Calculated properties

At the rev-vdW-DF2 level, Ru(C6H6)(chd) adsorbed on Ru(0001) precovered with 3.8 NH per nm² (1.59 nm² cell, chd: 1,3-cyclohexadiene) shows a shortest adsorbate-to-substrate C–Ru bond distance of 2.24 Å, a d_max(Ru-C) within the adsorbate of 2.33 Å and a longest C-C bond length in the adsorbate of 1.54 Å.